We ran r2SCAN, initial state alone on α-HgS (element: S) and found that its average sulfur 2p3/2 XPS binding energy (initial-state estimate) is 160.62 eV and its maximum S 2p3/2 BE difference between sites (initial-state estimate) is 0.00 eV.